- the gas-phase protolysis GeCl4 + HBr → GeBrCl3 + HCl: PBE0-D3(BJ)//ωB97X-D3(BJ) (remark: the same calculation in ωB97M-V missed its lab check on activation energies) H(TS) − H(separated reactants) at 298 K on the singlet (S = 0) surface 115.9 kJ/mol
- TaI$_5$ + SiH(CH$_3$)$_3$ → TaHI$_4$ + SiI(CH$_3$)$_3$ (gas-phase ligand exchange): r2SCAN-D4//ωB97X-D3(BJ) (remark: not checked against measurements) H(TS) − H(separated reactants) at 298 K on the singlet (S = 0) surface 49.8 kJ/mol